| Compound | Symmetry | Functional | Result |
|---|---|---|---|
| tetragonal Mg₃Pt₄Ga intermetallic | P4/mmm | DFT-PBEsol | electronic density of states near the Fermi level (within about 0.2 eV) 0.271 states/eV per atom; isotropic shear modulus μ (Hill approximation) 58.57 GPa; Young's modulus (Voigt–Reuss–Hill average) 155.1 GPa; elastic constant C11 222.8 GPa; elastic constant C12 89.77 GPa; elastic constant C13 128.3 GPa |
| rock salt mercury(II) selenide | Fm3̄m | DFT-PBEsol | electronic density of states near the Fermi level (within about 0.2 eV) 0.510 states/eV per atom; Fermi velocity averaged over the Fermi surface 6.972 10⁵ m/s; relative energy E_rel (reference: P63/mmc structure) -18.70 meV/atom |